formula  symmetry  case  functional  remark  result
zircon-type scandium vanadate  -  Ti_V defect, 1/8 substitution  DFT (r2SCAN)  -  total magnetic moment per cell 1 μB; largest atomic spin magnetic moment 0.153 μB
hexagonal GaSe (gallium selenide)  P-6m2  B_Se defect (site 1 of 2), 1/16 substitution  r²SCAN+rVV10  doubtful  total magnetic moment per cell 1 μB
TaMoReSe₆  -  Br_Se defect (next to 1 Mo and 2 Re) in a sheet, 1/18 substitution  DFT (LDA)  -  total magnetic moment per cell 0.977 μB; largest atomic spin magnetic moment 0.321 μB
fluorite ceria  -  H_O defect, 1/32 substitution  MS-PBEl  -  total magnetic moment per cell 1 μB; largest atomic spin magnetic moment 0.078 μB
hexagonal BaTiO3  P63/mmc  Sc substituting for Ti (site 1 of 2), 1 in 6  DD-PBE0  -  total magnetic moment per cell 1 μB; largest atomic spin magnetic moment 0.121 μB
γ-magnesium orthogermanate  -  B_Ge defect, 1/8 substitution  HISS  -  total magnetic moment per cell 1 μB; largest atomic spin magnetic moment 0.197 μB
orthorhombic Ba₂CuF₆  Cmce  Va_Cu⁰ defect, 36 atoms/cell  r²SCAN+rVV10  doubtful: the moment doesn't fit the electron count, so bands are partly filled on this k-mesh  total magnetic moment per cell 3.283 μB; largest atomic spin magnetic moment 1.078 μB
GeSb4S7  P21/m  P substituting for S (site 6 of 7), 1 in 28  DFT (LDA)  doubtful: the moment doesn't fit the electron count, so bands are partly filled on this k-mesh  total magnetic moment per cell 0.643 μB; largest atomic spin magnetic moment 0.135 μB
Cs2ScCoBr6  P-3m1  neutral Cs interstitial, 30-atom cell  AM05  -  total magnetic moment per cell 5 μB; largest atomic spin magnetic moment 1.870 μB
fergusonite LaNbO4  C2/c  Se substituting for Nb, 1 in 4  DFT (PBEsol)  -  total magnetic moment per cell 1 μB; largest atomic spin magnetic moment 0.251 μB
cubic AlN (aluminum nitride)  Fm-3m  Cl_N defect, x_Cl = 6.25%  DFT (PBEsol)  doubtful: the moment doesn't fit the electron count, so bands are partly filled on this k-mesh  total magnetic moment per cell 0.980 μB; largest atomic spin magnetic moment 0.130 μB
zinc-blende gallium nitride  F-43m  Li_Ga defect, 1/16 substitution  BEEF-vdW  doubtful: the moment doesn't fit the electron count, so bands are partly filled on this k-mesh  total magnetic moment per cell 1.833 μB; largest atomic spin magnetic moment 0.219 μB
tavorite LiNiSO₄F  -  Oᵢ⁰ defect, 32 atoms/cell  BEEF-vdW  -  total magnetic moment per cell 0.001 μB; largest atomic spin magnetic moment 1.655 μB
monoclinic InGa₂P₃  P2  Va_P⁰ defect (next to 3 Ga and 1 In), 24 atoms/cell  r²SCAN+rVV10  doubtful  total magnetic moment per cell 0.333 μB; largest atomic spin magnetic moment 0.046 μB
wurtz-stannite AgCd₂GaS₄  -  Pb_Ga defect, 1/4 substitution  DFT (PBEsol)  -  total magnetic moment per cell 0.926 μB; largest atomic spin magnetic moment 0.142 μB
MgCdZn2O4  I-42m  neutral Mg vacancy, 32-atom cell  BEEF-vdW  -  total magnetic moment per cell 2 μB; largest atomic spin magnetic moment 0.339 μB
trigonal Mg₂SiO₄ (magnesium orthosilicate)  P-3m1  Na_Mg defect (site 1 of 2), 1/12 substitution  DFT (PBEsol)  -  total magnetic moment per cell 0.990 μB; largest atomic spin magnetic moment 0.058 μB
hexagonal Co₃N (tricobalt nitride)  P6₃22  B_N defect, 1/6 substitution  HSEsol  -  total magnetic moment per cell 31.98 μB; largest atomic spin magnetic moment 1.857 μB
VPt2S6  P-3m1  Sb substituting for V, 1 in 4  M06-SX  -  total magnetic moment per cell 3.778 μB; largest atomic spin magnetic moment 1.505 μB
beta-rubidium silanide  -  Va_H⁰ defect (site 1 of 2), 30 atoms/cell  DFT (LDA)  -  total magnetic moment per cell 1 μB; largest atomic spin magnetic moment 0.792 μB
orthorhombic Zn₄Se₃Te  Pmm2  Bi_Te defect, 1/4 substitution  DFT (LDA)  doubtful  total magnetic moment per cell 0.232 μB; largest atomic spin magnetic moment 0.033 μB
monoclinic ScCu₄In₃O₈  P2/m  Va_In⁰ defect (site 2 of 3), 32 atoms/cell  revPBE0  -  total magnetic moment per cell 3 μB; largest atomic spin magnetic moment 0.367 μB
monoclinic Cs₂ZrCl₄Br₂  C2/m  Va_Br⁰ defect, 36 atoms/cell  DFT (r2SCAN)  -  total magnetic moment per cell 1 μB; largest atomic spin magnetic moment 0.515 μB
trigonal In₂Ga₆N₇As  P3m1  Va_In⁰ defect (site 1 of 2), 48 atoms/cell  DFT (PBEsol)  doubtful: the moment doesn't fit the electron count, so bands are partly filled on this k-mesh  total magnetic moment per cell 1.583 μB; largest atomic spin magnetic moment 0.340 μB
monoclinic YCoF₅  C2/c  O_F defect (2-fold site), 1/20 substitution  DFT (r2SCAN)  -  total magnetic moment per cell 13 μB; largest atomic spin magnetic moment 2.852 μB
CuAu-ordered copper aluminum diselenide  -  Zn_Cu defect, 1/8 substitution  r²SCAN+rVV10  doubtful  total magnetic moment per cell 0.926 μB
Cu2Ga2S3Te  C2  As substituting for S (site 1 of 2), 1 in 12  r²SCAN+rVV10  doubtful  total magnetic moment per cell 0.273 μB; largest atomic spin magnetic moment 0.057 μB
orthorhombic In₄P₃As  Pmm2  Va_In⁰ defect (next to 4 P), 32 atoms/cell  BEEF-vdW  doubtful: the moment doesn't fit the electron count, so bands are partly filled on this k-mesh  total magnetic moment per cell 1.889 μB; largest atomic spin magnetic moment 0.256 μB
Mn2IrGa  P4/mmm  Ge substituting for Ga, 1 in 8  BEEF-vdW  not the ground state  total magnetic moment per cell 42.05 μB; largest atomic spin magnetic moment 2.493 μB
orthorhombic Rb₄AuBr₃  Cmmm  Va_Rb⁰ defect (next to 1 Au and 5 Br), 32 atoms/cell  DFT (PBEsol)  -  total magnetic moment per cell 1 μB; largest atomic spin magnetic moment 0.259 μB
monoclinic Y₂ScAlO₆  C2/m  P_O defect (3-fold site), 1/36 substitution  DFT (PBEsol)  -  total magnetic moment per cell 1 μB; largest atomic spin magnetic moment 0.357 μB
monoclinic CaAl₂SiO₆  Cc  Sb_Si defect, 1/4 substitution  r²SCAN+rVV10  -  total magnetic moment per cell 1 μB; largest atomic spin magnetic moment 0.227 μB